First-principles data

Calculations on CdGa4P4S (R3m) with r²SCAN+D3(BJ)-ATM yield a ⟨ε∞⟩ of 8.624 and a static refractive index n(0) averaged over directions of 2.937.